First-principles data

Cu7Ga (Fm-3m) | DFT (r2SCAN) | ε_1 at 633 nm -12 | ε″(633 nm) 7.1
ZrCu2Zn3 (P63/mmc) | DFT (r2SCAN) | ε_1 at 633 nm -8.1 | ε″(633 nm) 19
YSc2Ag4Si4 (Immm) | DFT (r2SCAN) | avg. Bader vol. (Y) 16.4 Å^3 | avg. Bader vol. (Sc) 11.6 Å^3 | avg. Bader vol. (Ag) 19.5 Å^3 | avg. Bader vol. (Si) 20.1 Å^3
Fe2PtCu (Pmmn) | DFT (r2SCAN) | avg. Bader charge (Fe) 0.53 e | avg. Bader charge (Pt) -1.06 e | avg. Bader charge (Cu) 0.00 e
Y2CS (R-3m) | DFT (r2SCAN) | m_n* parallel to the (001) plane 0.17 m0 | electron effective mass along c 0.22 m0
SnSeS (C2/m) | r2SCAN+rVV10 | average volume per atom 25 A^3/atom
Sc3RhAu2 (P4/mmm) | DFT (r2SCAN) | wavelength of the reflectance dip 470 nm | R_min at the reflectivity dip 26 %
RbAuSiS3 (C2/m) | hybrid DFT (HSE06) | theoretical minimum direct band gap 3.04 eV | bandgap calculated with spin–orbit coupling (SOC) 2.62 eV | theoretical min. direct gap (incl. SOC) 2.95 eV
SrPdF6 (R-3) | DFT (r2SCAN) | electron density-of-states effective mass 20 m0 | effective conduction band density of states (300 K) 2.2e+21 per cm³ | energy separation to the next conduction band 0.00 eV | effective mass of holes 6.4 m0 | DOS effective mass m*_DOS (holes) 16 m0 | effective valence band density of states (300 K) 1.6e+21 per cm³
Sc2CrGa3 (P63/mmc) | DFT (r2SCAN) | avg. Bader charge (Sc) 1.41 e | avg. Bader charge (Cr) 0.05 e | avg. Bader charge (Ga) -0.96 e
Mg6Ga5N (R-3c) | DFT (r2SCAN) | average volume per atom 18 A^3/atom
Ba12RhAu5 (C2/m) | r2SCAN+rVV10 | occupation n_5p per Ba atom 6.0 | band center ε_5p − E_F of occupied Ba states -14.45 eV | occupation n_4d per Rh atom 9.1 | band center ε_4d − E_F of occupied Rh states -1.92 eV | occupation n_5d per Au atom 9.8 | band center ε_5d − E_F of occupied Au states -4.97 eV